silicon, Hf at an interstitial site, charge 0, spin 1, about C3v symmetry, nucleus: Si with 4 Si at 2.35 to 2.36 Å, 5.95 Å from the atom with the most spin, mean of 6 alike by PBEsol on HSE06 geometries (remark: the ground state is unsure; sensitive to the k-mesh; the isotropic part lacks core polarization) -> Fermi-contact hyperfine coupling a for silicon-29 -7.81 MHz, axial component b of the ²⁹Si hyperfine tensor (A∥ = a + 2b) -0.48 MHz
zinc-blende Si₀.₅Ge₀.₅, P at the Si position complexed with H at an interstitial site, an ordered alloy, charge +1, spin 1/2, about C3v symmetry, nucleus: Si with 4 Ge at 2.39 to 2.40 Å, 5.79 Å from the atom with the most spin, mean of 3 alike by r2SCAN on HSE06 geometries (remark: this charge is never the stable one; the isotropic part lacks core polarization) -> Fermi-contact hyperfine coupling a for silicon-29 -24.8 MHz, axial component b of the ²⁹Si hyperfine tensor (A∥ = a + 2b) -2.39 MHz
beta-silicon nitride [P6₃/m], H at an interstitial site complexed with O at an interstitial site, charge 0, spin 1/2, about C1 symmetry, nucleus: Si with 4 N at 1.72 to 1.74 Å, 3.04 Å from the atom with the most spin by PBEsol on HSE06 geometries (remark: this charge is never the stable one; the isotropic part lacks core polarization) -> Fermi-contact hyperfine coupling a for silicon-29 2.54 MHz, axial component b of the ²⁹Si hyperfine tensor (A∥ = a + 2b) -0.41 MHz
4H-SiC [P63mc], Cl on C's site, 4H polytype, charge +2, spin 1/2, on the hexagonal site of C, about Cs symmetry, nucleus: Si with 4 C at 1.88 to 1.90 Å and 1 Si at 2.62 Å, 2.62 Å from the atom with the most spin, mean of 2 alike by DD-PBE0 on HSE06 geometries (remark: the isotropic part lacks core polarization) -> Fermi-contact hyperfine coupling a for silicon-29 -25.7 MHz, axial component b of the ²⁹Si hyperfine tensor (A∥ = a + 2b) -1.05 MHz
sinoite (disilicon dinitride oxide), Fe at the Si position, charge +1, spin 3/2, about C1 symmetry, nucleus: Si with 1 O at 1.61 Å and 3 N at 1.71 to 1.76 Å, 2.99 Å from the atom with the most spin by r2SCAN on HSE06 geometries (remark: the ground state is unsure; the isotropic part lacks core polarization) -> Fermi-contact hyperfine coupling a for silicon-29 -4.23 MHz, axial component b of the ²⁹Si hyperfine tensor (A∥ = a + 2b) -0.83 MHz
hafnon (hafnium silicate), O vacancy complexed with the Si vacancy, charge -3, spin 1/2, about Cs symmetry, nucleus: Si with 4 O at 1.63 Å, 2.93 Å from the atom with the most spin by r2SCAN on HSE06 geometries (remark: the isotropic part lacks core polarization) -> Fermi-contact hyperfine coupling a for silicon-29 -48.1 MHz, axial component b of the ²⁹Si hyperfine tensor (A∥ = a + 2b) -0.90 MHz
α-quartz SiO2 [P3221], As on Si's site next to C on O's site, charge 0, spin 1/2, about C1 symmetry, nucleus: Si with 3 O at 1.60 to 1.63 Å and 1 C at 1.85 Å, 1.85 Å from the atom with the most spin by r2SCAN on HSE06 geometries (remark: the isotropic part lacks core polarization) -> Fermi-contact hyperfine coupling a for silicon-29 51.5 MHz, axial component b of the ²⁹Si hyperfine tensor (A∥ = a + 2b) -2.12 MHz
alpha-Al2O3 [R-3c], Si on Al's site, charge 0, spin 1/2, about C3 symmetry, nucleus: Si with 3 O at 1.73 Å, part of the defect and with the most spin by DD-PBE0 on HSE06 geometries (remark: this charge is never the stable one; the isotropic part lacks core polarization) -> Fermi-contact hyperfine coupling a for silicon-29 -2662 MHz, axial component b of the ²⁹Si hyperfine tensor (A∥ = a + 2b) -46.9 MHz